DFT results

Formula; Case; Method; net charge of the first reactant fragment from Hirshfeld population analysis [e]; net spin population on the first reactant fragment
reactant complex of the gas-phase abstraction Ni(acac)2 + CH3 → Ni(CH3C(O)CHC(CH2)O)(acac) + CH4; "quartet; acac: acetylacetonate"; ωB97X-D3(BJ); -0.01; 2.05
the product complex of the gas-phase abstraction Ni(tmeda)Cl2 + SiH3 → Ni(tmeda)Cl + SiH3Cl; "doublet; tmeda: tetramethylethylenediamine"; ωB97X-V; -0.10; 0.97
reactant complex of the gas-phase protolysis Ni(acac)2 + N2H4 → Ni(NH2NH)(acac) + Hacac; "triplet; Hacac: acetylacetone (enol), acac: acetylacetonate"; ωB97X-D3(BJ); -0.18; 1.95
reactant complex of the gas-phase reaction MoCl5 + cyclo[NHSiH2NHSiH2] → Mo(cyclo[NSiH2NHSiH2])Cl4 + HCl; "doublet; second reactant: a molecular model of a silazane ring of two Si; surface modeled: silicon nitride"; ωB97X-D3(BJ); -0.10; 0.99